Simulation summary

(111)-oriented delta′-LiAl3 surface, film thickness 14.0 Å; PBE; specific surface energy: 0.79 J/m^2
(110)-oriented rock salt lithium hydride surface, film thickness 7.0 Å; MACE-MPA-0 (machine-learned potential); specific surface energy: 0.93 J/m^2
(11-20)-oriented Pb5 S4 Se1 surface (space group R-3m, No. 166), film thickness 6.3 Å; MACE-MPA-0 (machine-learned potential); specific surface energy: 0.44 J/m^2
(0001)-oriented Hf1 Ti3 surface (space group P6_3/mmc, No. 194), film thickness 9.3 Å; PBEsol; specific surface energy: 2.06 J/m^2
WMo4 (space group Fmmm), (010) surface, 8.9 Å film; EAM (force field); specific surface energy: 2.24 J/m^2
(010)-oriented La2 O6 Sc1 Y1 surface (space group Cm, No. 8), film thickness 3.7 Å; LDA; specific surface energy: 0.98 J/m^2
PtCoGeSi (space group P4mm), (110) surface, 9.3 Å film; PET-OMat-S (machine-learned potential); specific surface energy: 0.72 J/m^2
(010)-oriented B1 Co1 Fe1 surface (space group Ima2, No. 46), film thickness 7.5 Å; PET-OMat-S (machine-learned potential); specific surface energy: 3.23 J/m^2